| Formula | Space group | Functional | Remark | Result |
|---|---|---|---|---|
| NbScSi | I4/mmm, tetragonal | DFT-r2SCAN | - | absorptive part of the interband relative permittivity at 0.5 eV 90; absorptive part of the interband relative permittivity at 0.75 eV 45; absorptive part of the interband relative permittivity at 1 eV 26; absorptive part of the interband relative permittivity at 1.25 eV 21; absorptive part of the interband relative permittivity at 1.5 eV 20; absorptive part of the interband relative permittivity at 2 eV 20 |
| C2H3ClCuN | Pnma, orthorhombic | DFT-HSE06 | - | calculated lowest direct bandgap 4.48 eV; calculated electronic band gap Eg with SOC included 4.23 eV |
| RuW3V4 | Pmmm, orthorhombic | DFT-r2SCAN | - | absorptive part of the interband relative permittivity at 0.5 eV 63; absorptive part of the interband relative permittivity at 0.75 eV 44; absorptive part of the interband relative permittivity at 1 eV 44; absorptive part of the interband relative permittivity at 1.25 eV 42; absorptive part of the interband relative permittivity at 1.5 eV 36; absorptive part of the interband relative permittivity at 2 eV 31 |
| Pt2CoTi3 | P4/mmm, tetragonal | DFT-r2SCAN | - | unscreened plasma energy of the conduction electrons 3.77 eV; lowest principal unscreened plasma frequency 2.40 eV; lowest-energy plasmon 12.55 eV; plasmonic FOM (−Re ε/Im ε) at 633 nm 0.14; solar-weighted absorptance of an optically thick sample 41 %; visible light transmittance of a 10 nm film 26 % |
| PtPd3Ca3 | Cmcm, orthorhombic | DFT-r2SCAN | - | worst-axis ρ0λ 33.6 ×10⁻¹⁶ Ω m² |
| PtSnS4 | P2/m | DFT-r2SCAN | - | r2SCAN band gap before spin-orbit correction 1.24 eV |
| NiIr2InB | P4/mmm | DFT-r2SCAN | - | absolute value of the nuclear quadrupole coupling constant of indium 96.6 MHz; highest pure quadrupole resonance frequency of indium 16.1 MHz; principal component of the electric field gradient at the boron site 0.48 ×10²¹ V/m²; asymmetry parameter of the electric field gradient at B 0.00; absolute value of the nuclear quadrupole coupling constant of boron 0.475 MHz; highest pure quadrupole resonance frequency of boron 0.237 MHz |
| C16H11Cl2CuN3O2 | P-1 | r2SCAN+rVV10 | - | net spin moment 0.00 μB/atom |
| C14H13N5O2S | P-1, triclinic | r2SCAN+rVV10 | - | principal component of the electric field gradient at the sulfur site -20.0 ×10²¹ V/m²; asymmetry parameter of the electric field gradient at S 0.93; absolute value of the nuclear quadrupole coupling constant of sulfur 33.6 MHz; highest pure quadrupole resonance frequency of sulfur 19.1 MHz |
| ordered La3SbTe0.5S1.5 | C2/m, monoclinic | r2SCAN+rVV10 | - | S-3p N(EF) per eV per S atom 0.044 |
| Al4RuCo3 | P4/mmm, tetragonal | DFT-r2SCAN | - | volume-specific absorption cross-section σ_abs/V of a small sphere in H₂O (400–700 nm) 20 μm²/μm³; volume-specific absorption cross-section σ_abs/V of a small sphere in H₂O (700–1350 nm) 6.8 μm²/μm³ |
| Al3IrY3GeSi | P-6, hexagonal | DFT-r2SCAN | - | unscreened plasma energy of the conduction electrons 2.83 eV; lowest principal unscreened plasma frequency 2.62 eV; lowest-energy plasmon 15.56 eV; solar-weighted absorptance of an optically thick sample 53 %; visible light transmittance of a 10 nm film 22 %; width of the hyperbolic frequency range 0.00 eV |
| BiIn2Pd2 | P4/mbm, tetragonal | DFT-r2SCAN | - | absolute value of the nuclear quadrupole coupling constant of indium 179 MHz; highest pure quadrupole resonance frequency of indium 27.7 MHz; principal component of the electric field gradient at the bismuth site -20.3 ×10²¹ V/m²; asymmetry parameter of the electric field gradient at Bi 0.00; absolute value of the nuclear quadrupole coupling constant of bismuth 207 MHz; highest pure quadrupole resonance frequency of bismuth 34.5 MHz |
| C14H12CdN6O6 | P2_1/c, monoclinic | r2SCAN+rVV10 | - | shortest Cd–O bond length 2.28 Å |
| Ce2CoNi2 | C2/m | DFT-r2SCAN | - | nearest-neighbour Ni–Ni distance 2.37 Å; shortest Ce–Ni bond length 2.39 Å; shortest Ce–Co bond length 2.40 Å |
| NpPb2Tl3Te6 | C2/m, monoclinic | r2SCAN+rVV10 | - | thallium 6s occupation number per atom 1.9; barycentre of the filled part of the Tl 6s band referenced to the Fermi energy -4.62 eV; thallium 6p occupation number per atom 1.2; lead 6s occupation number per atom 1.9; barycentre of the filled part of the Pb 6s band referenced to the Fermi energy -7.25 eV; lead 6p occupation number per atom 1.8 |
| AuK2SbCl6 | P1, triclinic | r2SCAN+SOC | - | VB spin splitting 70 meV; conduction-electron spin splitting 5 meV; CB spin-splitting coefficient α 0.15 eV Å |
| Fr2Cr3Se6 | C2/m | r2SCAN+rVV10 | - | principal component of the electric field gradient at the francium site -35.6 ×10²¹ V/m²; asymmetry parameter of the electric field gradient at Fr 0.00 |
| Ga4Pt3IrSr2 | P-4m2, tetragonal | DFT-r2SCAN | - | bulk modulus B 112 GPa |
| SnZr5Sb2 | I4/mcm, tetragonal | DFT-r2SCAN | - | unscreened plasma energy of the conduction electrons 2.52 eV; lowest principal unscreened plasma frequency 1.95 eV; lowest-energy plasmon 16.89 eV; solar-weighted absorptance of an optically thick sample 48 %; visible light transmittance of a 10 nm film 31 %; width of the hyperbolic frequency range 0.00 eV |
| MoP2 | C2/m | DFT-r2SCAN | - | N(EF) 0.22 per eV per atom |
| Co12Ho2P7 | P-6, hexagonal | DFT-r2SCAN | - | heat of formation -0.74 eV per atom |
| RbK2NaCl4 | Cmcm | r2SCAN+rVV10 | - | valence-band separation Ev1 − Ev2 0.00 eV |
| Cs3AgTe2O8 | P-3m1 | r2SCAN shifted to the HSE06 gap | - | energy at which direct absorption first reaches 1 per micrometre 3.66 eV; calculated absorption onset relative to the band gap 0.34 eV; energy at which direct absorption first reaches 10 per micrometre 4.47 eV; coefficient of direct absorption for 589 nm light 0.00 per μm; ideal solar cell efficiency for a 0.5 μm thick absorber with direct absorption only 0.8 % |
| AgNiTe | F-43m | DFT-r2SCAN | - | tellurium 5p occupation number per atom 4.5; barycentre of the filled part of the Te 5p band referenced to the Fermi energy -4.27 eV |
| BaCa6Mg6 | Immm | DFT-r2SCAN | - | principal component of the electric field gradient at the barium site 1.42 ×10²¹ V/m²; asymmetry parameter of the electric field gradient at Ba 0.26; absolute value of the nuclear quadrupole coupling constant of barium 8.09 MHz; highest pure quadrupole resonance frequency of barium 4.09 MHz |
| Zr3NiAu2Zn3 | P-62m | DFT-r2SCAN | - | N(EF) 0.79 per eV per atom |
| TbCsTe2 | P6_3/mmc, hexagonal | r2SCAN+rVV10 shifted to the HSE06 gap | 4f levels left out | calculated absorption onset relative to the band gap 0.85 eV; energy at which direct absorption first reaches 10 per micrometre 2.89 eV; coefficient of direct absorption for 589 nm light 0.00 per μm; ideal solar cell efficiency for a 0.5 μm thick absorber with direct absorption only 4.9 % |
| C15H9I2N | P-1 | r2SCAN+rVV10 | - | electron m* at 8° relative to [1−10] 3.5 mₑ; electron m* at 20° relative to [110] 7.2 mₑ; me* at 8° from the ab-plane normal 26 mₑ |
| Fe8Zr3Ge | R3m, rhombohedral | DFT-r2SCAN | - | heat of formation -0.16 eV per atom |
| MnCl4 | P2/c | r2SCAN+U+rVV10 | - | electron band mass 3.80 mₑ |
| C5H6ClNO4S2 | P2_1/c, monoclinic | r2SCAN+rVV10 | - | absolute value of the nuclear quadrupole coupling constant of chlorine 62.8 MHz; highest pure quadrupole resonance frequency of chlorine 31.5 MHz |